We ran DFT-LDA on polar orthorhombic (Pca21) Hf0.75Zr0.25O2 with Ba on 3.12% of the cation sites and compensating vacancies on 1.56% of the O sites (stress-free, one quasi-random Hf23Zr8BaO63 cell, lowest unconstrained path found for polarization reversal in 32 formula units) (remark: not checked against measurements; may be too low) and found that its barrier height for polarization switching is 50.6 meV per formula unit.

When polar o-Hf₀.₅Zr₀.₅O₂ with 3.12% of the cations replaced by Sr and 1.56% of the O sites left vacant as compensation ((111) thin film, +2% epitaxial strain, one Zr₁₆Hf₁₅SrO₆₃ SQS supercell, lowest unconstrained path found for ferroelectric switching of 32 f.u.) is calculated with DFT-LDA (remark: not checked against measurements), the barrier height for polarization switching is 17.5 meV per formula unit.

When the polar Pca2₁ phase of HfO₂ with 3.12 cat.% Ca and 6.25 cat.% Ta (zero external stress, single Hf₂₉Ta₂CaO₆₄ SQS cell, concerted ferroelectric switching via tetragonal geometry) is calculated with r2SCAN+rVV10 (remark: not checked against measurements), the barrier height for polarization switching is 75.3 meV per formula unit, the energy difference between the reversed and initial states at fixed dopant positions is -4.0 meV per formula unit and the ferroelectric polarization P_s along c, half of the total reversal 2P_s is 54.2 μC/cm².

We ran HSE06 on r2SCAN+rVV10 geometries on the polar Pca2₁ phase of ZrO₂ with 3.12 cat.% Mg and 3.12 cat.% Mo (unstressed, one Zr₃₀MgMoO₆₄ SQS, uniform polarization inversion, SA-type oxygen displacement across the cation planes, Pbcm structure on the path) (remark: not checked against measurements) and found that its barrier height for polarization switching is 157.9 meV per formula unit.

We ran HSE06 on r2SCAN+rVV10 geometries on Ti-doped polar orthorhombic Hf₀.₂₅Zr₀.₇₅O₂ (Pca2₁) with Ti on 3.12% of cation sites (all stresses relaxed to zero, one SQS model Zr₂₄Hf₇TiO₆₄, homogeneous (not domain-wall) switching with polar and spacer layers swapped) (remark: not checked against measurements; may be too low, as this method's own top may lie elsewhere; another path to the same state is lower) and found that its barrier height for polarization switching is 40.6 meV per formula unit.

We ran r²SCAN on polar o-Hf₀.₅Zr₀.₅O₂ with 3.12% of the cations replaced by Be and 1.56% of the O sites left vacant as compensation ((001) thin film, -2% epitaxial strain, one Zr₁₆Hf₁₅BeO₆₃ SQS supercell, lowest unconstrained path found for ferroelectric switching of 32 f.u.) (remark: not checked against measurements) and found that its barrier height for polarization switching is 29.2 meV per formula unit.

We ran DFT-LDA on wurtzite AlN with Mg on 8.33% of the cation sites and Hf on 8.33% of the cation sites ((0001) film at 0% biaxial strain, one quasi-random Al40Mg4Hf4N48 cell, uniform polarization reversal through the layered hexagonal structure) (remark: not checked against measurements) and found that its barrier height for polarization switching is 292.7 meV per formula unit, its energy difference between the reversed and initial states at fixed dopant positions is 4.2 meV per formula unit and its ferroelectric polarization P_s along c, half of the total reversal 2P_s is 124.8 μC/cm².

We ran r²SCAN on wurtzite Al0.75Sc0.25N with O on 6.25% of the anion sites and compensating vacancies on 2.08% of the cation sites ((0001) film at +3% biaxial strain, one quasi-random Al35Sc12N45O3 cell, uniform polarization reversal through the layered hexagonal structure) (remark: not checked against measurements) and found that its barrier height for polarization switching is 118.9 meV per formula unit and its energy difference between the reversed and initial states at fixed dopant positions is 8.8 meV per formula unit.

When polar orthorhombic HfO₂ (Pca2₁) with N on 3.12% of anion sites, charge-compensated by vacancies on 1.56% of O sites ((111) film at -2% biaxial strain, Hf32O61N2 cell, lowest unconstrained path found for polarization reversal in 32 formula units) is calculated with r2SCAN+rVV10 (remark: not checked against measurements), the barrier height for polarization switching is 43.0 meV per formula unit.

We ran DFT-LDA on polar o-Hf₀.₂₅Zr₀.₇₅O₂ with 6.25% of the cations replaced by Mg and 3.12% of the O sites left vacant as compensation (unstressed, one Zr₂₃Hf₇Mg₂O₆₂ SQS, uniform polarization inversion, SA-type oxygen displacement across the cation planes, Pbcm structure on the path) (remark: not checked against measurements) and found that its barrier height for polarization switching is 145.8 meV per formula unit, its energy difference between the reversed and initial states at fixed dopant positions is 16.0 meV per formula unit and its ferroelectric polarization P_s along c, half of the total reversal 2P_s is 69.6 μC/cm².

We ran HSE06 on r2SCAN+rVV10 geometries on polar orthorhombic (Pca21) Hf0.5Zr0.5O2 with Y on 6.25% of the cation sites and H on 3.12% of the anion sites (stress-free, one quasi-random Hf15Zr15Y2O62H2 cell, uniform polarization reversal with oxygen crossing the cation planes, through Pbcm) (remark: not checked against measurements) and found that its barrier height for polarization switching is 172.2 meV per formula unit.

When polar o-HfO₂ with 6.25% of the cations replaced by Sc and 1.56% of the O sites left vacant as compensation (ε = +1% (biaxial), (001) film, Hf₃₀Sc₂O₆₃ SQS supercell, uniform P reversal, spacer and polar layers trading places) is calculated with r2SCAN+rVV10 (remark: not checked against measurements), the barrier height for polarization switching is 41.2 meV per formula unit, the energy difference between the reversed and initial states at fixed dopant positions is 9.0 meV per formula unit and the ferroelectric polarization P_s along c, half of the total reversal 2P_s is 47.2 μC/cm².

When wurtzite GaN with Gd on 33.3% of the cation sites ((0001) film at +2% biaxial strain, one quasi-random Ga32Gd16N48 cell, lowest unconstrained path found for polarization reversal in 48 formula units) is calculated with HSE06 on r2SCAN+rVV10 geometries (remark: not checked against measurements), the barrier height for polarization switching is 42.4 meV per formula unit.

We ran r2SCAN+rVV10 on the polar Pca2₁ phase of ZrO₂ with 6.25 cat.% Ca and 12.5 cat.% Ta (unstressed, one Zr₂₆Ta₄Ca₂O₆₄ SQS, uniform polarization inversion, SA-type oxygen displacement across the cation planes, Pbcm structure on the path) (remark: not checked against measurements) and found that its barrier height for polarization switching is 129.5 meV per formula unit, its energy difference between the reversed and initial states at fixed dopant positions is 3.1 meV per formula unit and its ferroelectric polarization P_s along c, half of the total reversal 2P_s is 68.9 μC/cm².

We ran r²SCAN on wurtzite AlN with Zn on 8.33% of the cation sites and Ti on 8.33% of the cation sites ((0001) film at -3% biaxial strain, one quasi-random Al40Zn4Ti4N48 cell, lowest unconstrained path found for polarization reversal in 48 formula units) (remark: not checked against measurements; may be too low) and found that its barrier height for polarization switching is 85.7 meV per formula unit.

When wurtzite Al₀.₆₇Sc₀.₃₃N alloyed with Zn and Hf at 8.33% and 8.33% of the cation sites, respectively (fully relaxed, one Al₂₄Sc₁₆Hf₄Zn₄N₄₈ SQS, lowest unconstrained polarization switching pathway found for 48 f.u.) is calculated with GGA-PBEsol (remark: not checked against measurements), the barrier height for polarization switching is 16.1 meV per formula unit.

When Al,Ti-codoped polar orthorhombic (Pca2_1) Hf₀.₅Zr₀.₅O₂ with Al on 6.25% and Ti on 3.12% of the cation sites and compensating vacancies on 1.56% of the O sites (zero external stress, single Zr₁₅Hf₁₄Al₂TiO₆₃ SQS cell, concerted ferroelectric switching via tetragonal geometry) is calculated with HSE06 on r2SCAN+rVV10 geometries (remark: not checked against measurements; the tetragonal structure is distorted), the barrier height for polarization switching is 53.1 meV per formula unit.

When Ce-doped polar orthorhombic Hf₀.₅Zr₀.₅O₂ (Pca2₁) with Ce on 12.5% of cation sites ((111) thin film, -2% epitaxial strain, one Hf₁₄Zr₁₄Ce₄O₆₄ SQS supercell, lowest unconstrained path found for ferroelectric switching of 32 f.u.) is calculated with HSE06 on r2SCAN+rVV10 geometries (remark: not checked against measurements), the barrier height for polarization switching is 14.7 meV per formula unit.

When Ce-doped polar orthorhombic HfO₂ (Pca2₁) with Ce on 12.5% of cation sites (ε = +2% (biaxial), (111) film, Hf₂₈Ce₄O₆₄ SQS supercell, uniform P reversal, spacer and polar layers trading places) is calculated with r2SCAN+rVV10 (remark: not checked against measurements; another path to the same state is lower), the barrier height for polarization switching is 56.2 meV per formula unit.

We ran GGA-PBEsol on polar orthorhombic (Pca21) Hf0.5Zr0.5O2 with Ga on 3.12% of the cation sites and P on 3.12% of the cation sites (stress-free, one quasi-random Hf15Zr15GaPO64 cell, uniform polarization reversal with the polar and spacer layers swapping roles) (remark: not checked against measurements; another path to the same state is lower) and found that its barrier height for polarization switching is 67.6 meV per formula unit.

When Sc- and H-doped o-HfO₂ (Pca2₁), Sc on 6.25% of cation sites and H on 3.12% of anion sites (fully relaxed, one Hf₃₀Sc₂O₆₂H₂ SQS, lowest unconstrained polarization switching pathway found for 32 f.u.) is calculated with DFT-LDA (remark: not checked against measurements), the barrier height for polarization switching is 48.4 meV per formula unit.

When polar orthorhombic (Pca21) HfO2 with Gd on 6.25% of the cation sites and compensating vacancies on 1.56% of the O sites ((111) film at 0% biaxial strain, one quasi-random Hf30Gd2O63 cell, uniform polarization reversal through the tetragonal structure) is calculated with HSE06 on r2SCAN+rVV10 geometries (remark: not checked against measurements; the tetragonal structure is distorted), the barrier height for polarization switching is 53.6 meV per formula unit.

When Ta- and N-doped o-Hf₀.₅Zr₀.₅O₂ (Pca2₁), Ta on 12.5% of cation sites and N on 6.25% of anion sites (fully relaxed, one Hf₁₄Zr₁₄Ta₄O₆₀N₄ SQS, lowest unconstrained polarization switching pathway found for 32 f.u.) is calculated with r²SCAN (remark: not checked against measurements), the barrier height for polarization switching is 58.9 meV per formula unit.

When polar o-HfO₂ with 6.25% of the cations replaced by Ag and 4.69% of the O sites left vacant as compensation (zero external stress, single Hf₃₀Ag₂O₆₁ SQS cell, concerted ferroelectric switching via tetragonal geometry) is calculated with GGA-PBEsol (remark: not checked against measurements; the tetragonal structure is no minimum here, so the path may pass by others), the barrier height for polarization switching is 30.6 meV per formula unit, the energy difference between the reversed and initial states at fixed dopant positions is 11.5 meV per formula unit and the ferroelectric polarization P_s along c, half of the total reversal 2P_s is 40.4 μC/cm².